First-principles data

crystal & system & method & remark & result \\
\hline
bare TiN(100) & reaction SiMe3(NMe2) → C5H14NSi* + H* (by C-H scission, on the surface's metal atoms; SiMe3(NMe2) = (dimethylamino)trimethylsilane), 1.16 nm² cell & rev-vdW-DF2//r2SCAN+rVV10 & r2SCAN+rVV10 missed its lab check on barriers & reaction barrier from the adsorbed state 1.55 eV; apparent barrier (transition state vs. separated reactants) 0.57 eV \\
α-cristobalite SiO2(101) surface with 4.9 single silanols/nm² & etch step (*O)Si(CH3)3 + HCl(g) → *OH + SiCl(CH3)3(g) (HCl breaking the last Si-O back bond), lateral cell size: 1.63 nm² & RPBE//r2SCAN+rVV10 & r2SCAN+rVV10 missed its lab check on barriers & activation energy E_a with respect to the adsorbed reactant state 1.05 eV; E(TS) − E(separated reactants) 1.35 eV; E_a,rev (from adsorbed products) 1.41 eV; overall energy barrier (largest increase from any state to a subsequent one, including desorption) 1.35 eV \\
Si(111) surface with each topmost Si atom bonded to one H atom & etch step (*Si)3SiH + I(g) → (*Si)3Si• + HI(g) (I• taking H), lateral cell size: 1.15 nm² & RPBE//r2SCAN+rVV10 & r2SCAN+rVV10 missed its lab check on barriers; semilocal DFT tends to lower or remove radicals' barriers; the saddle may be that of another motion & activation energy E_a with respect to the adsorbed reactant state 0.36 eV; overall energy barrier (largest increase from any state to a subsequent one, including desorption) 0.36 eV \\
Si0.5Ge0.5(100)-2×1 with one Cl saturating the dangling bond of each dimer atom & etch step (*Ge)(*Si)GeCl2 + HCl(g) → (*Si)GeCl3 + *GeH (HCl breaking the Ge-Ge back bond; once the site has reacted with 1 Cl2), at the Ge that starts bonded to Cl at 2.18, Cl at 2.27, Si at 2.44 and Ge at 2.52 Å, whose 2.52 Å bond breaks, 1.22 nm² cell & HSE06-D3(BJ)//r2SCAN+rVV10 & r2SCAN+rVV10 missed its lab check on barriers; includes the strain of a crowded layer; one random arrangement of the alloy & activation energy E_a with respect to the adsorbed reactant state 1.60 eV; E(TS) − E(separated reactants) 1.44 eV; ΔE‡_rev 1.73 eV; largest energy rise from any state to a later one on the reaction profile (overall barrier) 1.60 eV \\
germanium (100)-(2×1) surface passivated with one OH and one H per dimer, OH groups in a line on one side of the dimer row & reaction O-H* + AlCl3 → O-AlCl2* + HCl (first ligand exchange), 1.28 nm² simulation cell & rev-vdW-DF2//r2SCAN+rVV10 & r2SCAN+rVV10 missed its lab check on barriers & energy barrier measured from the adsorbed state 0.85 eV; apparent activation energy (TS relative to the separated reactants) -1.34 eV; E_a,rev (from an intermediate) 0.19 eV; overall energy barrier including desorption (largest rise from any state to a later one) 1.06 eV \\
amorphous Si3N4 with 4.3 F and 4.3 NH per nm² & reaction F* + aniline → NHPh* + HF, 1.16 nm² cell & HSE06-D3(BJ)//r2SCAN+rVV10 & r2SCAN+rVV10 missed its lab check on barriers; its edge-sharing tetrahedra may be unusually reactive; one patch of a glass that a learned potential made; the slab has a lower form & reaction barrier from the adsorbed state 1.64 eV; apparent barrier (transition state vs. separated reactants) 0.63 eV \\
W(110), with half a layer of O in threefold hollows (2×1) & reaction SiMe3(NMe2) → C5H14NSi* + H* (by C-H scission, on the surface's metal atoms; SiMe3(NMe2) = (dimethylamino)trimethylsilane), 1.13 nm² cell & rev-vdW-DF2//r2SCAN+rVV10 & r2SCAN+rVV10 missed its lab check on barriers; a lower path may exist & reaction barrier from the adsorbed state 0.31 eV; apparent barrier (transition state vs. separated reactants) -0.40 eV \\
hydroxylated monoclinic HfO2(001), with 7.6 bridging OH per nm² & reaction O-H* + (O)2HfCl2* → (O)3HfCl* + HCl (later ligand exchange; following O-H* + HfCl4 → O-HfCl3* + HCl and then O-H* + O-HfCl3* → (O)2HfCl2* + HCl; the grafted Hf is bonded to three O of the surface; one surface proton has also moved), 1.06 nm² cell & r2SCAN+rVV10 & this method missed its lab check on barriers; may be largely strain; the saddle may be that of another motion & barrier height 1.56 eV; E_a,rev (from an intermediate) 0.46 eV; overall energy barrier including desorption (largest rise from any state to a later one) 1.88 eV \\
Si2N2O in the amorphous state & reaction Si-N + NH3 → Si-NH2 + H-N of one molecule with one Si-N bond, bond with min. E_TS among those tested & PBE0-D3(BJ) on r2SCAN+rVV10 geometries & barely checked against measurements; a learned potential made the glass; probably about 0.2 eV too low, to judge by coupled cluster on molecules & barrier to reaction from the molecule's energetically most favourable state beside the bond 0.42 eV \\
bare Ru(0001) slab & reaction [C2H2O2]H* + RuO4 → [C2H2O2]ORuO2(OH)* at a full inhibitor layer of acetic acid (bound by AcOH → C2H3O2* + ½ H2; 7.6 per nm²), 1.57 nm² periodic slab model & optB88-vdW//r2SCAN+rVV10 & not checked against measurements; from a constrained structure, not a true saddle; the adsorbed precursor is ionized, so this holds only at about one per cell & reaction barrier from the adsorbed state 1.37 eV \\
adsorbate-free GaN(10-10) & etch step (*N)2(*NCl)GaCl → the surface without it + GaCl(g) (GaCl leaving; once the site has reacted with 1 Cl2), lateral cell size: 0.99 nm² & HSE06-D3(BJ)//r2SCAN+rVV10 & not checked against measurements; a spin crossing wasn't calculated; it's only for a move to another site; the saddle may be that of another motion & ΔE‡ 3.51 eV; overall energy barrier (largest increase from any state to a subsequent one, including desorption) 7.04 eV \\
amorphous Ta2O5 with 4.7 OH per nm² & reaction O-H* + hexyne → O-(hexyne·H)* (hexyne = 3-hexyne), 1.27 nm² cell & r2SCAN+rVV10 & this method missed its lab check on barriers; a lower path may exist; one patch of a glass that a learned potential made; the saddle may be that of another motion; the slab has a lower form & reaction barrier from the adsorbed state 1.48 eV; apparent barrier (transition state vs. separated reactants) 0.49 eV \\
adsorbate-free monoclinic ZrO2(-111) & etch step CF3I(g) → CF3 (on 1 O and 1 Zr) + I (on 2 Zr) (CF3I breaking its C-I bond), lateral cell size: 1.33 nm² & rev-vdW-DF2//r2SCAN+rVV10 & not checked against measurements & activation energy E_a with respect to the adsorbed reactant state 1.76 eV; E(TS) − E(separated reactants) 1.18 eV; ΔE‡_rev 3.72 eV; largest energy rise from any state to a later one on the reaction profile (overall barrier) 1.76 eV \\
a-Al2O3 with a surface OH coverage of 7.2 per nm² & reaction OH* + AcOH → OAc* + H2O (AcOH = acetic acid), 1.11 nm² periodic slab model & optB88-vdW//r2SCAN+rVV10 & r2SCAN+rVV10 missed its lab check on barriers; includes a surface proton's move; one patch of a glass that a learned potential made; the slab has a lower form & reaction barrier from the adsorbed state 0.53 eV \\